First-principles data

Within r2SCAN+rVV10, polar o-ZrO2 with 3.12% of the cations replaced by Sr and 1.56% of the O sites left vacant as compensation ((001) epitaxial film, -3% biaxial strain, alloy modeled by one Zr31SrO63 SQS) is found to have a mean Bader charge on Sr atoms of 1.58 e, a mean Bader charge on Zr atoms of 2.68 e and a mean Bader charge on O atoms of -1.34 e. Within r2SCAN+rVV10, P42/nmc-phase HfO2 whose cation sites are 6.25% Sr and whose O sites are 3.12% vacant, the vacancies compensating the dopant (polar-phase (111) in-plane lattice, ε∥ = +2%, this phase in its lowest-energy epitaxial orientation, single quasirandom Hf30Sr2O62 supercell) (remark: the tetragonal cell is distorted, and is tetragonal only on average) is found to have a mean Bader charge on Sr atoms of 1.60 e, a mean Bader charge on Hf atoms of 2.73 e and a mean Bader charge on O atoms of -1.37 e. polar o-Hf0.5Zr0.5O2 with 3.12% of the cations replaced by Sr and 1.56% of the O sites left vacant as compensation ((111) epitaxial film, 0% biaxial strain, alloy modeled by one Zr16Hf15SrO63 SQS) was studied in r2SCAN+rVV10, where its mean Bader charge on Sr atoms equals 1.59 e, its mean Bader charge on Hf atoms equals 2.73 e, its mean Bader charge on Zr atoms equals 2.69 e and its mean Bader charge on O atoms equals -1.36 e. polar o-Hf0.5Zr0.5O2 with 6.25% of the cations replaced by Sr and 3.12% of the O sites left vacant as compensation (zero stress, one Hf15Zr15Sr2O62 special quasirandom structure (SQS)) was studied in r2SCAN+rVV10, where its mean Bader charge on Sr atoms equals 1.60 e, its mean Bader charge on Hf atoms equals 2.72 e, its mean Bader charge on Zr atoms equals 2.68 e and its mean Bader charge on O atoms equals -1.36 e. P42/nmc-phase Hf0.5Zr0.5O2 whose cation sites are 6.25% Sr and whose O sites are 3.12% vacant, the vacancies compensating the dopant (polar-phase (001) in-plane lattice, ε∥ = -2%, this phase in its lowest-energy epitaxial orientation, single quasirandom Hf15Zr15Sr2O62 supercell) was studied in r2SCAN+rVV10 (remark: the tetragonal cell is distorted, and is tetragonal only on average), where its mean Bader charge on Sr atoms equals 1.60 e, its mean Bader charge on Hf atoms equals 2.72 e, its mean Bader charge on Zr atoms equals 2.69 e and its mean Bader charge on O atoms equals -1.36 e.